Calculations on HfGeZr2O8 (#111) with GGA-PBE yield a ΔHf of -3.0 eV atom⁻¹. In experiments on HfSi (Pnma), the formation enthalpy is -34 kcal/mol, or -0.737 eV/atom (298 K, listed as formation energy). Calculations on FeB-type hafnium monosilicide (#62) with PET-OMAD-S (machine-learned potential) yield a ΔHf of -0.9 eV atom⁻¹. Calculations on TiGeSb (P4/nmm) with GGA-PBEsol yield a ΔHf of -0.5 eV atom⁻¹. Calculations on MoPI (#186) with LDA (remark: doubtful: it includes the strain energy of another functional's geometry) yield a ΔHf of -0.2 eV atom⁻¹. With LDA, we obtain for ScBiAl2O6 (#132) (remark: doubtful: it includes the strain energy of another functional's geometry) a ΔHf of -2.8 eV atom⁻¹. With GGA-PBEsol, we obtain for Zn6As2PBr3 (#1) a ΔHf of -0.4 eV atom⁻¹. Calculations on ordered HfSTe0.75Se0.25 (#8) with MACE-MPA-0 (machine-learned potential) (remark: doubtful: it includes the strain energy of another functional's geometry) yield a ΔHf of -1.3 eV atom⁻¹. With r²SCAN, we obtain for Ge2Ga2Te5 (#164) (remark: doubtful: it includes the strain energy of another functional's geometry) a ΔHf of -0.1 eV atom⁻¹.